First-principles data

Si0.5Ge0.5(100)-(2×1), with one H on each dimer atom, etch step (*Ge)2(*SiH)Ge• + CH3Cl(g) → (*Ge)2(*SiH)GeCl + CH3(g) (the dangling bond taking Cl from CH3Cl), 1.22 nm² cell by r2SCAN+rVV10 (remark: one random arrangement of the alloy) → length of the newly formed Ge–Cl bond in the product 2.19 Å